Calculated properties

HSE06 hybrid DFT run on TaSrKO4 (Cmcm) finished: volume = 14.6 Å³ per atom
r2SCAN meta-GGA run on Mg3PN (Pm-3m) finished: volume = 14.4 Å³ per atom